Calculated properties

According to DFT (PBE), AsCuH$_2$O$_4$ (Pna2$_1$) (-1.5% uniaxial strain along [010]) has a strain energy of 0.186 meV atom⁻¹ and an axial stress under uniaxial loading (tensile positive) of -0.335 GPa. At the DFT (PBE) level, In$_2$O$_6$SiZn (R-3) (+3% biaxial strain in the (0001) plane) shows a volume per atom of 11.3 Å^3/atom. According to DFT (PBEsol), Al$_3$As$_3$B$_2$Sb$_2$ (R3m) has a formation energy from the elements of 0.08 eV per atom. At the PET-MAD-S 1.6 (machine-learned potential) level, Sn3N4 (P63/m) (at 20 GPa) shows a volume per atom of 14.7 Å^3/atom.